Relaxed structures from a DFT study of GeH4 adsorbed on W(110), with half a layer of O in threefold hollows (2×1)

They can include metastable forms and reference structures, such as a clean host or a free molecule. Learned potentials proposed many of the starting structures, and made any amorphous part.

A slab (GeH4O8W64), relaxed in vdW-DF2 with the first 32 atoms held:
77
Lattice="11.2424 0 0 -3.7475 10.5994 0 0 0 25.665" pbc="T T F"
W 0.937 1.325 5.133
W 3.747 1.325 5.133
W 6.558 1.325 5.133
W 9.369 1.325 5.133
W 0 3.975 5.133
W 2.811 3.975 5.133
W 5.622 3.975 5.133
W 8.431 3.975 5.133
W -0.937 6.625 5.133
W 1.873 6.625 5.133
W 4.684 6.625 5.133
W 7.495 6.625 5.133
W -1.874 9.274 5.133
W 0.937 9.274 5.133
W 3.747 9.274 5.133
W 6.558 9.274 5.133
W 0 0 7.428
W 2.811 0 7.428
W 5.622 0 7.428
W 8.431 0 7.428
W -0.937 2.65 7.428
W 1.873 2.65 7.428
W 4.684 2.65 7.428
W 7.495 2.65 7.428
W -1.874 5.299 7.428
W 0.937 5.299 7.428
W 3.747 5.299 7.428
W 6.558 5.299 7.428
W -2.811 7.95 7.428
W 0 7.95 7.428
W 2.811 7.95 7.428
W 5.622 7.95 7.428
W 0.941 1.347 9.745
W 3.731 1.35 9.697
W 6.553 1.335 9.75
W 9.364 1.333 9.72
W 2.798 3.998 9.692
W 5.618 3.98 9.748
W 8.42 3.981 9.715
W 1.853 6.635 9.697
W 4.679 6.633 9.735
W 7.488 6.633 9.722
W 0.917 9.289 9.7
W 3.746 9.284 9.74
W 6.559 9.284 9.729
W -0.018 3.989 9.758
W -0.966 6.642 9.775
W -1.887 9.303 9.776
W 5.496 0.096 11.956
W 1.902 2.612 12.003
W 7.536 2.619 12.031
W 4.577 2.738 11.958
W 10.198 2.748 11.98
W 6.544 5.247 11.997
W 0.968 5.266 12.011
W 3.619 5.389 11.953
W 9.26 5.402 12.03
W 0.029 7.922 12.013
W 5.585 7.894 11.988
W 2.675 8.029 11.955
W -0.92 10.56 12.004
W 4.675 10.563 12.004
W 11.095 0.058 12.061
W 8.269 8.009 12.131
O 6.983 0.911 13.171
O 1.49 0.988 13.198
O 6.05 3.545 13.176
O 0.437 3.561 13.175
O -0.408 6.208 13.2
O 5.111 6.183 13.175
O -1.247 8.917 13.242
O 4.156 8.859 13.162
H 8.376 6.496 13.312
H 6.744 10.569 13.905
Ge 7.321 9.019 14.475
H 6.016 8.669 15.235
H -2.84 9.447 15.496

A slab (GeH4O8W64), relaxed in RPBE with the first 32 atoms held:
77
Lattice="11.0749 0 0 -3.6916 10.4415 0 0 0 25.2825" pbc="T T F"
W 0.923 1.306 5.056
W 3.691 1.306 5.056
W 6.46 1.306 5.056
W 9.229 1.306 5.056
W 0 3.916 5.056
W 2.769 3.916 5.056
W 5.538 3.916 5.056
W 8.306 3.916 5.056
W -0.923 6.526 5.056
W 1.846 6.526 5.056
W 4.615 6.526 5.056
W 7.383 6.526 5.056
W -1.846 9.136 5.056
W 0.923 9.136 5.056
W 3.691 9.136 5.056
W 6.46 9.136 5.056
W 0 0 7.317
W 2.769 0 7.317
W 5.538 0 7.317
W 8.306 0 7.317
W -0.923 2.61 7.317
W 1.846 2.61 7.317
W 4.615 2.61 7.317
W 7.384 2.61 7.317
W -1.846 5.22 7.317
W 0.923 5.22 7.317
W 3.691 5.22 7.317
W 6.46 5.22 7.317
W -2.769 7.831 7.317
W 0 7.831 7.317
W 2.769 7.831 7.317
W 5.538 7.831 7.317
W 0.928 1.328 9.591
W 3.674 1.329 9.556
W 6.454 1.315 9.603
W 9.223 1.312 9.576
W -0.017 3.929 9.608
W 2.756 3.938 9.551
W 5.532 3.921 9.6
W 8.291 3.924 9.569
W -0.949 6.54 9.62
W 1.826 6.535 9.552
W 4.607 6.533 9.59
W 7.373 6.536 9.582
W 3.689 9.145 9.595
W 6.457 9.143 9.584
W -1.86 9.162 9.624
W 0.903 9.15 9.557
W 5.427 0.096 11.775
W 1.854 2.573 11.82
W 7.403 2.585 11.846
W 4.524 2.704 11.774
W 10.055 2.707 11.792
W 0.933 5.192 11.83
W 6.441 5.183 11.831
W 3.583 5.316 11.769
W 9.136 5.311 11.829
W 0.011 7.807 11.829
W 5.488 7.787 11.819
W 2.648 7.911 11.77
W -0.925 10.405 11.823
W 4.593 10.417 11.833
W 10.95 0.062 11.867
W 8.172 7.913 11.931
O 6.879 0.904 13.002
O 1.48 0.973 13.033
O 0.438 3.515 12.999
O 5.968 3.493 13.01
O -0.426 6.116 13.021
O 5.038 6.096 13.009
H 8.067 6.294 13.042
O 4.081 8.732 12.991
O -1.232 8.769 13.072
H 10.181 0.08 13.595
Ge 7.161 8.946 14.183
H 5.855 8.623 14.946
H -2.845 9.349 15.228
